At the r2SCAN level, Mg₈Rh₂Bi₃ in Cmmm, #65 shows a states at the Fermi level of 0.30 per eV per atom. At the r2SCAN level, Ba₂CaMg₂ in P2₁/m, #11 shows a field gradient Vzz (Ca) of 1.88 ×10²¹ V/m², a field gradient's asymmetry (Ca) of 0.15, a quadrupole coupling size (Ca) of 1.85 MHz and a highest NQR line (Ca) of 0.396 MHz. At the r2SCAN level, Mg₃RuIr₂Sn₃ in P-62m, #189 shows a unscreened plasma energy of free electrons of 4.35 eV, a least unscreened plasma energy over polarisations of 3.49 eV, a lowest plasmon of 16.98 eV, a plasmonic quality −ε1/ε2 at 633 nm of 0.14, a sunlight absorbed by an opaque piece of 43 % and a daylight through a 10 nm film of 33 %. According to r2SCAN, Hf₂AuAl₂ in P4/mbm, #127 has a mean Bader charge (Hf) of 1.21 e and a mean Bader charge (Au) of -2.88 e.